Relaxed structures from a DFT study of interstitial N near the interface of amorphous HfO2 on amorphous InGaZn4O7

They can include metastable forms and reference structures, such as a clean host or a free molecule. Learned potentials proposed many of the starting structures, and made any amorphous part.

A periodic cell (Ga11Hf40In11NO157Zn44, net moment 1 μB), relaxed in r2SCAN:
264
Lattice="11 0 0 0 11 0 0 0 26.5684" pbc="T T T"
O 4.395 8.642 0.146
O 2.962 6.513 0.646
O 10.948 7.13 0.585
In 1.44 2.587 0.825
O 9.732 9.527 0.908
O 6.761 9.009 0.976
Zn 0.167 10.828 1.066
O 6.184 5.566 1.343
Zn 5.906 1.829 1.424
Zn 7.256 7.185 1.352
Zn 2.871 8.396 1.442
O 5.168 0.022 1.503
O 1.328 4.541 1.491
O 1.873 9.995 1.48
In 7.999 10.553 1.602
O 10.853 1.621 2.021
Zn 4.411 6.027 1.951
Zn 3.323 0.118 2.123
Zn 10.163 7.955 2.207
O 7.801 1.494 2.299
O 2.614 1.906 2.458
O 5.394 3.264 2.588
Zn 5.495 9.248 2.56
O 8.902 4.167 2.711
Zn 6.924 4.377 2.722
Ga 9.301 2.401 2.787
O 8.428 7.326 2.893
O 4.261 7.825 2.869
Zn 1.467 5.217 3.242
O 3.456 5.454 3.619
O 7.06 10.019 3.607
Zn 0.99 1.876 3.706
In 3.725 3.248 3.736
O 0.107 6.539 3.676
O 10.284 9.214 3.931
O 4.017 10.595 3.98
In 9.041 5.744 4.172
Zn 5.801 0.304 4.394
O 9.963 1.905 4.522
O 1.716 3.557 4.452
Zn 8.218 8.762 4.529
O 7.082 4.918 4.644
Ga 3.652 7.088 4.583
O 2.209 8.379 4.577
Zn 10.16 10.975 4.73
Ga 0.42 7.988 4.782
O 5.019 2.096 5.043
O 1.299 0.338 5.083
Ga 2.762 10.063 5.153
Zn 6.359 3.397 5.492
O 8.269 7.237 5.721
O 5.056 7.415 5.721
Zn 1.046 4.715 5.936
O 10.047 4.985 5.893
Zn 9.566 3.089 6.119
Zn 6.529 6.178 6.128
O 8.897 10.409 6.104
O 2.369 6.111 6.294
O 6.015 10.877 6.388
Ga 1.196 1.382 6.638
O 0.097 7.961 6.584
O 7.771 2.444 6.734
Zn 4.679 1.329 6.779
Zn 5.368 9.018 6.758
Ga 7.696 0.528 6.942
O 0.463 3.019 6.934
O 5.353 4.532 6.893
O 3.317 9.546 6.873
O 2.858 1.172 7.412
In 9.47 6.603 7.356
Zn 10.21 9.589 7.376
Zn 3.708 5.321 7.486
Zn 1.986 7.669 7.563
O 0.108 0.326 7.696
O 7.631 5.547 7.992
In 6.589 3.677 8.428
O 6.354 8.368 8.356
O 5.244 2.04 8.51
Ga 2.674 10.485 8.461
Zn 0.649 3.905 8.729
O 10.697 5.592 8.745
O 7.717 0.293 8.752
O 9.416 8.415 8.758
O 1.47 9.112 8.828
O 2.611 4.166 8.89
O 3.501 6.921 8.854
Zn 3.322 2.378 9.213
Ga 0.241 0.945 9.438
Zn 4.642 8.379 9.462
Zn 5.752 0.566 9.632
In 6.737 6.479 9.627
O 4.204 10.274 9.591
O 2.043 0.791 9.833
O 10.674 2.615 9.812
In 7.719 9.364 9.803
O 5.35 4.908 10.035
In 10.969 8.961 10.32
Zn 8.276 1.372 10.427
O 7.375 3.137 10.409
O 10.113 10.892 10.383
In 3.294 5.527 10.452
Ga 10.29 5.934 10.48
O 8.439 6.139 10.888
O 6.053 8.014 10.869
O 4.08 2.106 11.038
O 0.556 7.125 11.073
O 6.91 10.998 11.095
Zn 5.579 3.364 11.363
O 8.946 8.879 11.503
In 3.328 10.993 11.525
Zn 8.419 4.285 11.64
O 10.421 4.564 11.729
Zn 10.768 2.639 11.773
O 1.587 9.798 11.917
O 2.285 4.6 12.07
O 3.716 6.896 12.099
Zn 2.073 7.961 12.184
Zn 9.422 10.64 12.246
O 9.083 1.608 12.289
Zn 2.738 2.674 12.39
Zn 8.305 7.405 12.559
Ga 5.168 7.954 12.592
O 4.71 9.746 12.585
Zn 6.382 10.778 12.943
O 1.014 1.824 12.963
Zn 0.567 5.45 13.08
O 5.139 4.012 13.16
O 6.553 7.02 13.418
O 3.696 0.939 13.453
O 8.178 4.107 13.558
Zn 3.484 5.122 13.605
Zn 1.05 10.865 13.691
O 6.537 1.615 13.777
O 1.393 7.118 13.78
Ga 8.268 2.276 13.862
O 9.554 6.663 13.882
O 10.215 9.969 13.87
Zn 6.479 5.083 13.973
Zn 10.752 8.123 14.335
O 7.166 9.578 14.273
O 2.943 3.207 14.386
O 10.928 4.269 14.636
Zn 4.077 10.259 14.598
Hf 4.797 2.228 14.668
O 4.522 8.202 14.71
O 2.184 9.714 14.878
Hf 1.131 2.689 14.982
O 9.318 1.515 15.168
Hf 9.279 5.261 15.346
O 3.106 5.75 15.424
Hf 2.582 7.708 15.428
Hf 8.743 10.313 15.363
Hf 6.503 7.831 15.535
O 0.989 0.849 15.594
O 7.26 5.882 15.61
O 4.765 0.677 16.008
O 5.095 3.757 16.017
O 8.47 8.333 16.107
O 8.199 3.745 16.213
O 0.648 7.922 16.162
O 7.539 0.445 16.538
O 10.258 9.984 16.605
O 1.831 3.299 16.805
Hf 1.315 10.273 16.867
O 5.367 6.556 17.007
O 5.872 9.086 17.012
Hf 3.38 4.621 17.104
O 9.813 6.02 17.135
Hf 8.737 2.054 17.204
O 2.9 8.767 17.192
Hf 6.588 4.681 17.357
Hf 10.097 8.029 17.464
Hf 5.845 0.052 17.662
O 10.25 3.492 18.04
O 1.944 0.689 18.088
Hf 4.46 7.899 18.202
O 10.153 1.01 18.28
O 7.235 2.821 18.305
O 2.974 6.208 18.303
Hf 0.9 2.294 18.522
O 4.872 4.234 18.479
O 0.318 9.398 18.649
O 7.657 5.758 18.718
O 8.734 8.665 18.9
O 7.487 0.243 19.008
O 4.72 9.861 18.966
O 5.088 1.463 19.204
O 2.298 3.782 19.221
Hf 9.528 5.073 19.171
O 0.333 6.865 19.329
Hf 9.372 10.59 19.553
O 5.635 7.399 19.833
Hf 4.176 3.205 20.076
Hf 1.844 5.656 20.085
Hf 7.201 1.941 20.3
Hf 7.656 7.695 20.294
O 8.641 3.605 20.355
Hf 1.06 8.732 20.366
O 0.602 1.984 20.525
O 2.77 7.556 20.588
O 2.387 10.277 20.584
Hf 4.347 10.947 20.557
O 8.989 1.096 20.827
O 10.917 4.661 20.75
O 9.04 6.437 20.817
O 5.905 3.396 21.063
O 10.869 10.314 21.054
O 3.312 1.647 21.168
O 3.571 4.979 21.17
O 8.354 9.476 21.309
O 6.158 0.492 21.435
Hf 9.976 2.724 21.6
Hf 4.676 7.349 21.671
Hf 1.565 0.695 21.832
O 4.718 9.422 21.882
O 10.931 7.961 22.081
O 6.706 7.923 22.172
O 1.417 5.941 22.302
Hf 10.189 5.879 22.415
O 7.881 2.486 22.625
O 5.592 5.837 22.708
Hf 6.575 10.003 22.729
Hf 9.892 9.839 22.845
Hf 6.58 4.053 22.903
O 10.828 1.147 22.95
O 1.734 3.278 22.962
O 1.558 9.72 23.037
Hf 3 4.674 23.137
O 8.176 5.485 23.094
O 10.269 3.955 23.251
O 3.549 7.382 23.365
Hf 1.524 7.688 23.475
O 4.626 3.425 23.581
O 8.288 10.842 23.561
O 2.358 0.992 23.774
O 8.855 8.19 23.858
Hf 7.099 6.998 24.094
O 5.752 0.554 24.228
Hf 0.581 2.462 24.478
O 10.978 6.716 24.534
O 6.018 8.847 24.502
Hf 7.773 1.49 24.633
Hf 4.09 1.888 24.847
O 2.487 5.701 24.84
O 10.747 9.725 24.79
O 7.182 3.551 24.879
Zn 9.192 4.098 24.999
Hf 1.851 10.441 25.022
O 9.556 2.094 25.126
O 5.559 6.101 25.284
O 2.098 8.414 25.315
Hf 3.928 7.21 25.45
O 2.455 2.894 25.584
O 8.264 5.878 25.617
O 3.683 0.017 25.744
Hf 9.923 8.16 25.671
O 0.097 4.053 25.794
O 0.838 0.898 26.06
N 8.052 7.122 26.108
Hf 5.579 10.179 26.054
Zn 5.959 4.413 26.233
O 7.317 0.369 26.304
O 5.168 2.613 26.355
Hf 1.124 5.689 26.399

A periodic cell (Ga11Hf40In11NO157Zn44, net moment 1 μB), relaxed in r2SCAN:
264
Lattice="11 0 0 0 11 0 0 0 26.5684" pbc="T T T"
O 4.529 8.627 0.2
O 3.001 6.549 0.587
O 10.967 7.193 0.567
N 7.191 8.642 0.626
In 1.52 2.551 0.821
O 9.728 9.543 0.986
Zn 7.519 6.731 1.097
Zn 0.177 10.806 1.066
Zn 5.969 1.711 1.276
O 1.4 4.522 1.431
O 6.172 5.382 1.385
Zn 2.868 8.377 1.391
O 1.887 9.977 1.518
O 5.27 10.826 1.52
In 7.917 10.482 1.608
Zn 4.442 6.048 1.905
O 10.94 1.595 2.036
Zn 3.387 0.076 2.055
Zn 10.216 7.955 2.217
O 2.7 1.854 2.421
O 7.875 1.329 2.499
O 5.538 2.973 2.64
O 8.948 4.056 2.699
Zn 6.964 4.205 2.746
Ga 9.373 2.298 2.826
O 8.506 7.158 2.78
Zn 5.33 9.218 2.798
O 4.193 7.747 2.886
Zn 1.542 5.144 3.204
O 3.542 5.354 3.58
O 7.022 9.842 3.559
Zn 1.076 1.804 3.703
In 3.817 3.183 3.701
O 0.191 6.461 3.683
O 10.294 9.128 3.957
O 4.1 10.542 3.972
In 9.104 5.647 4.134
Zn 5.903 0.344 4.356
O 1.789 3.494 4.419
Zn 8.246 8.632 4.448
O 10.063 1.84 4.561
O 7.138 4.831 4.637
Ga 3.635 6.964 4.636
O 2.242 8.336 4.609
Zn 10.198 10.905 4.739
Ga 0.462 7.914 4.79
O 1.371 0.281 5.081
O 5.043 2.056 5.086
Ga 2.826 10.012 5.148
Zn 6.407 3.335 5.52
O 8.317 7.157 5.674
O 5.108 7.373 5.676
Zn 1.106 4.659 5.888
O 10.104 4.931 5.88
Zn 9.626 3.037 6.133
Zn 6.567 6.12 6.085
O 8.936 10.357 6.11
O 2.461 6.071 6.219
O 6.079 10.838 6.344
Ga 1.238 1.339 6.628
O 0.146 7.897 6.597
O 7.827 2.4 6.747
Zn 5.426 8.973 6.721
Zn 4.725 1.25 6.8
Ga 7.748 0.482 6.948
O 0.538 2.991 6.928
O 5.398 4.505 6.894
O 3.377 9.51 6.878
In 9.504 6.555 7.336
O 2.895 1.129 7.417
Zn 10.258 9.546 7.378
Zn 3.75 5.28 7.493
Zn 2.032 7.657 7.549
O 0.119 0.314 7.685
O 7.673 5.512 7.986
O 6.381 8.34 8.339
In 6.623 3.646 8.435
O 5.274 2.009 8.516
Ga 2.707 10.462 8.464
Zn 0.684 3.882 8.721
O 10.727 5.562 8.737
O 7.728 0.261 8.76
O 3.513 6.902 8.827
O 9.439 8.385 8.756
O 1.48 9.108 8.809
O 2.647 4.153 8.882
Zn 3.348 2.358 9.207
Ga 0.26 0.93 9.43
Zn 4.666 8.361 9.438
In 6.764 6.463 9.602
O 4.224 10.253 9.601
Zn 5.772 0.548 9.659
O 2.062 0.778 9.831
O 10.7 2.603 9.808
In 7.742 9.342 9.803
O 5.371 4.9 10.031
In 10.985 8.957 10.32
Zn 8.298 1.348 10.44
O 7.389 3.114 10.417
O 10.126 10.892 10.389
In 3.312 5.52 10.451
Ga 10.31 5.921 10.467
O 6.076 8.003 10.85
O 8.457 6.129 10.874
O 4.092 2.101 11.04
O 0.577 7.112 11.051
O 6.936 10.982 11.114
Zn 5.588 3.359 11.37
O 8.972 8.872 11.503
In 3.331 10.988 11.531
Zn 8.432 4.277 11.634
O 10.432 4.553 11.723
Zn 10.775 2.627 11.771
O 1.585 9.791 11.91
O 2.299 4.596 12.067
O 3.726 6.908 12.077
Zn 2.075 7.955 12.178
O 9.093 1.601 12.31
Zn 9.428 10.629 12.265
Zn 2.744 2.666 12.394
Zn 8.311 7.396 12.543
Ga 5.179 7.962 12.57
O 4.725 9.752 12.578
O 1.019 1.814 12.967
Zn 6.39 10.79 12.964
Zn 0.563 5.447 13.08
O 5.134 4.019 13.165
O 6.561 7.046 13.411
O 3.708 0.944 13.455
O 8.164 4.107 13.547
Zn 3.471 5.113 13.618
Zn 1.04 10.866 13.696
O 6.535 1.627 13.793
O 1.388 7.116 13.77
Ga 8.269 2.276 13.878
O 9.553 6.663 13.866
O 10.206 9.97 13.905
Zn 6.469 5.108 13.957
O 7.171 9.606 14.311
O 2.932 3.206 14.393
Zn 10.742 8.116 14.351
O 10.915 4.258 14.624
Zn 4.07 10.267 14.597
Hf 4.793 2.247 14.683
O 4.523 8.218 14.712
O 2.174 9.719 14.863
Hf 1.118 2.683 14.99
O 9.317 1.533 15.199
Hf 9.251 5.251 15.314
O 3.092 5.756 15.428
Hf 2.58 7.719 15.413
Hf 8.757 10.31 15.421
Hf 6.507 7.862 15.544
O 0.981 0.846 15.609
O 7.232 5.902 15.598
O 4.75 0.693 16.016
O 5.065 3.772 16.042
O 8.467 8.343 16.138
O 8.153 3.754 16.203
O 0.645 7.917 16.159
O 7.537 0.456 16.579
O 10.267 9.976 16.681
O 1.8 3.31 16.814
Hf 1.317 10.265 16.884
O 5.351 6.59 17.012
O 5.871 9.111 17.044
Hf 3.341 4.649 17.124
O 9.763 6.009 17.079
Hf 8.712 2.089 17.224
O 2.912 8.793 17.157
Hf 6.567 4.733 17.358
Hf 10.13 7.985 17.512
Hf 5.815 0.08 17.674
O 1.9 0.698 18.118
O 10.204 3.51 18.075
Hf 4.443 7.937 18.2
O 10.109 1.022 18.318
O 7.219 2.878 18.328
O 2.927 6.252 18.312
Hf 0.861 2.31 18.537
O 4.848 4.304 18.493
O 7.647 5.831 18.714
O 0.445 9.287 18.668
O 8.771 8.688 18.945
O 4.649 9.921 18.964
O 7.417 0.288 19.053
O 5.057 1.534 19.212
O 2.252 3.837 19.218
Hf 9.523 5.128 19.177
O 0.14 6.69 19.201
Hf 9.28 10.64 19.607
O 5.586 7.425 19.843
Hf 4.139 3.288 20.089
Hf 1.756 5.703 20.075
Hf 7.149 2.026 20.312
Hf 7.617 7.719 20.294
O 8.576 3.669 20.416
O 0.536 2.046 20.536
Hf 1.077 8.892 20.473
Hf 4.307 0.037 20.553
O 2.672 7.585 20.601
O 2.348 10.41 20.666
O 10.854 4.686 20.802
O 8.914 1.172 20.868
O 8.926 6.433 20.909
O 5.856 3.468 21.11
O 10.784 10.396 21.075
O 3.275 1.752 21.157
O 3.484 5 21.219
O 8.269 9.547 21.317
O 6.101 0.563 21.461
Hf 9.928 2.798 21.618
Hf 4.641 7.388 21.694
O 4.692 9.457 21.808
Hf 1.52 0.849 21.898
O 10.894 7.97 22.052
O 6.677 7.952 22.172
O 1.327 5.934 22.339
Hf 10.115 5.93 22.48
O 7.798 2.533 22.711
Hf 6.528 10.04 22.686
O 5.583 5.912 22.772
O 1.595 3.157 22.923
Hf 9.871 9.848 22.903
O 10.768 1.176 23.037
Hf 6.487 4.101 22.976
O 1.386 9.744 23.017
Hf 2.819 4.619 23.138
O 10.171 3.997 23.3
O 8.11 5.507 23.301
O 3.453 7.412 23.311
Hf 1.445 7.7 23.508
O 4.536 3.477 23.606
O 8.226 10.837 23.636
O 2.509 0.878 23.721
O 8.818 8.169 23.771
Hf 7.067 7.078 24.138
O 5.684 0.579 24.246
O 5.66 8.807 24.375
O 10.927 6.732 24.53
Hf 7.742 1.561 24.637
Hf 0.344 2.583 24.561
Hf 4.008 1.899 24.825
O 2.465 5.749 24.814
O 10.707 9.62 24.836
O 7.092 3.594 24.967
Hf 1.778 10.463 24.986
Zn 9.001 4.5 25.13
O 9.453 2.155 25.255
O 2.179 8.493 25.294
O 5.619 6.161 25.375
Hf 3.975 7.295 25.374
O 2.307 2.946 25.48
Hf 9.697 8.091 25.721
O 3.63 0.05 25.84
O 10.935 4.198 25.812
O 8.413 6.367 25.845
O 7.616 8.834 25.906
O 0.791 0.919 26.042
Hf 5.512 10.225 25.969
Zn 5.822 4.378 26.27
O 7.137 0.562 26.424
O 4.955 2.632 26.412
Hf 1.113 5.73 26.387

A periodic cell (Ga11Hf40In11NO157Zn44, net moment 1 μB), relaxed in r2SCAN:
264
Lattice="11 0 0 0 11 0 0 0 26.5684" pbc="T T T"
O 4.856 8.441 0.253
O 10.909 7.247 0.534
O 2.96 6.604 0.564
In 1.561 2.639 0.777
Zn 7.267 6.651 0.998
Zn 0.128 10.917 1.048
Zn 6.1 1.661 1.248
O 9.806 9.569 1.153
O 1.933 10.065 1.154
N 5.646 7.914 1.275
O 1.353 4.6 1.356
Zn 2.539 8.319 1.431
O 5.436 10.749 1.417
O 6.017 5.066 1.458
In 7.877 10.284 1.613
Zn 3.507 0.091 1.833
O 10.961 1.669 2.008
Zn 4.435 6.156 1.964
O 2.741 1.858 2.333
Zn 10.158 7.903 2.264
O 7.948 1.189 2.436
O 8.418 7.068 2.547
O 8.825 3.982 2.734
Ga 9.359 2.258 2.805
Zn 6.842 3.964 2.81
O 3.71 7.816 2.945
Zn 5.28 9.065 2.909
O 5.65 2.384 3.065
Zn 1.51 5.227 3.121
Zn 1.076 1.831 3.643
O 3.551 5.341 3.58
O 0.188 6.593 3.627
O 7.013 9.8 3.554
In 3.745 3.191 3.7
O 4.116 10.622 3.814
Zn 5.973 0.56 4.004
In 8.924 5.696 4.037
O 10.217 9.174 4.03
O 1.637 3.578 4.267
O 10.015 1.851 4.559
O 6.965 4.863 4.583
Ga 3.442 7.006 4.692
Ga 0.402 7.985 4.832
Zn 8.216 8.899 4.753
Zn 10.195 10.959 4.754
O 2.158 8.486 4.912
O 1.401 0.41 5.06
Ga 2.883 10.17 5.082
O 4.497 2.605 5.51
O 5.019 7.581 5.49
Zn 6.164 3.486 5.633
O 8.191 7.192 5.646
Zn 1.014 4.682 5.771
O 10.004 5.006 5.755
Zn 6.405 6.286 5.888
O 6.109 0.061 6.04
Zn 9.542 3.118 6.056
O 8.885 10.379 6.12
O 2.39 6.063 6.192
Ga 1.182 1.446 6.615
O 0.012 7.866 6.619
Zn 5.462 9.149 6.59
Zn 4.589 1.163 6.745
O 7.762 2.509 6.709
O 3.629 9.998 6.796
Ga 7.69 0.599 6.875
O 0.452 3.095 6.879
O 5.511 4.87 7.047
In 9.434 6.536 7.293
Zn 10.247 9.592 7.414
O 2.759 1.292 7.537
Zn 3.706 5.295 7.484
O 0.03 0.407 7.638
Zn 1.727 7.445 7.718
O 7.905 5.392 8.209
O 6.347 8.394 8.206
O 5.266 2.045 8.447
In 6.653 3.656 8.443
Ga 2.685 10.531 8.441
O 7.65 0.298 8.684
Zn 0.69 3.95 8.676
O 10.895 5.734 8.677
O 1.418 9.174 8.676
O 3.397 6.938 8.812
O 9.401 8.423 8.761
O 2.652 4.203 8.875
Zn 3.349 2.399 9.179
Zn 4.644 8.371 9.284
Ga 0.246 0.98 9.396
Zn 5.731 0.589 9.613
In 6.799 6.46 9.571
O 4.197 10.26 9.581
In 7.711 9.38 9.749
O 10.74 2.668 9.779
O 2.01 0.739 9.887
O 5.383 4.936 10.069
In 10.972 9.025 10.314
O 10.075 10.951 10.334
Zn 8.274 1.35 10.423
O 7.39 3.121 10.438
Ga 10.331 5.974 10.414
In 3.331 5.537 10.452
O 6.071 8.03 10.729
O 8.494 6.178 10.891
O 4.085 2.114 11.007
O 0.574 7.182 11.027
O 6.902 0.005 11.069
Zn 5.589 3.366 11.368
O 8.946 8.93 11.485
In 3.328 10.978 11.514
Zn 8.462 4.311 11.609
Zn 10.798 2.657 11.742
O 10.466 4.595 11.67
O 1.567 9.793 11.906
O 3.735 6.937 12.043
O 2.322 4.608 12.08
Zn 2.079 7.962 12.167
Zn 9.434 10.664 12.248
O 9.112 1.624 12.287
Zn 2.753 2.663 12.38
Zn 8.355 7.43 12.533
Ga 5.219 7.962 12.454
O 4.735 9.732 12.561
Zn 6.393 10.792 12.932
O 1.023 1.831 12.959
Zn 0.582 5.447 13.063
O 5.154 4.015 13.173
O 3.74 0.93 13.434
O 6.566 7.064 13.356
O 8.2 4.123 13.533
Zn 3.488 5.085 13.642
Zn 1.05 10.874 13.69
O 6.559 1.624 13.779
O 1.405 7.113 13.763
Ga 8.289 2.29 13.855
Zn 6.499 5.122 13.918
O 9.568 6.681 13.871
O 10.216 9.981 13.88
Zn 10.769 8.132 14.335
O 7.169 9.608 14.29
O 2.954 3.182 14.388
O 10.934 4.27 14.615
Zn 4.092 10.252 14.59
Hf 4.817 2.228 14.68
O 4.529 8.223 14.757
O 2.189 9.719 14.861
Hf 1.132 2.686 14.987
O 9.328 1.54 15.181
Hf 9.274 5.263 15.313
O 3.104 5.744 15.442
Hf 2.597 7.71 15.407
Hf 8.758 10.32 15.389
Hf 6.506 7.861 15.515
O 0.996 0.846 15.603
O 7.249 5.904 15.569
O 4.78 0.674 16.013
O 5.093 3.752 16.043
O 8.477 8.346 16.112
O 8.187 3.767 16.215
O 0.659 7.933 16.154
O 7.553 0.455 16.564
O 10.271 9.985 16.639
O 1.833 3.289 16.808
Hf 1.324 10.252 16.865
O 5.38 6.553 17.013
O 5.9 9.085 17.042
Hf 3.375 4.62 17.132
O 9.801 6.014 17.096
Hf 8.743 2.076 17.216
O 2.907 8.76 17.176
Hf 6.589 4.713 17.353
Hf 10.113 8.01 17.474
Hf 5.848 0.053 17.679
O 10.256 3.496 18.049
O 1.94 0.661 18.109
Hf 4.466 7.906 18.19
O 10.133 1.008 18.313
O 7.241 2.844 18.318
O 2.969 6.212 18.332
Hf 0.895 2.268 18.532
O 4.883 4.257 18.499
O 7.682 5.812 18.73
O 0.375 9.339 18.669
O 8.767 8.65 18.925
O 7.469 0.246 19.04
O 4.681 9.876 18.969
O 5.089 1.471 19.219
O 2.302 3.781 19.21
Hf 9.579 5.102 19.169
O 0.235 6.745 19.274
Hf 9.342 10.589 19.611
O 5.593 7.363 19.83
Hf 4.168 3.206 20.079
Hf 1.817 5.649 20.092
Hf 7.646 7.619 20.249
Hf 7.197 1.972 20.304
O 8.648 3.616 20.369
Hf 1.056 8.786 20.428
O 0.595 1.951 20.526
O 2.708 7.531 20.635
Hf 4.346 10.958 20.58
O 2.383 10.284 20.734
O 10.934 4.63 20.754
O 8.962 1.117 20.863
O 8.992 6.376 20.9
O 5.891 3.414 21.087
O 10.836 10.321 21.107
O 3.316 1.663 21.177
O 3.514 4.901 21.248
O 8.325 9.479 21.308
O 6.162 0.493 21.448
Hf 9.996 2.74 21.579
Hf 4.668 7.345 21.688
O 4.773 9.39 21.828
Hf 1.559 0.756 21.934
O 6.733 7.851 22.121
O 10.917 7.929 22.078
O 1.385 5.876 22.345
Hf 10.19 5.859 22.471
Hf 6.676 9.939 22.624
O 7.845 2.526 22.661
O 5.609 5.859 22.785
O 1.611 3.053 22.862
Hf 6.501 4.045 22.948
O 10.788 1.12 23.039
Hf 9.964 9.824 22.987
O 10.229 3.942 23.246
Hf 2.839 4.494 23.154
O 1.322 9.719 23.157
O 8.178 5.462 23.299
O 3.51 7.415 23.343
Hf 1.469 7.656 23.517
O 4.576 3.386 23.606
O 8.287 10.845 23.606
O 2.529 0.8 23.794
O 8.725 8.263 23.907
Hf 7.077 6.997 24.11
O 5.76 0.585 24.254
O 5.868 8.787 24.372
Hf 0.379 2.544 24.537
O 10.935 6.694 24.482
Hf 7.808 1.566 24.589
Hf 4.059 1.795 24.847
O 2.493 5.7 24.801
O 7.087 3.567 24.943
O 10.669 9.647 24.982
Zn 9.012 4.495 25.101
Hf 1.822 10.412 25.142
O 9.494 2.193 25.238
O 2.224 8.419 25.33
O 2.361 2.962 25.404
O 5.603 6.082 25.376
Hf 3.948 7.166 25.364
O 10.942 4.21 25.752
O 8.306 6.422 25.848
O 3.764 10.92 25.837
Hf 9.494 8.249 25.887
Hf 5.793 10.22 25.902
O 0.828 0.984 26.043
Zn 5.783 4.276 26.249
Hf 1.033 5.798 26.306
O 7.248 0.651 26.373
O 4.923 2.54 26.507
O 7.596 9.012 26.481
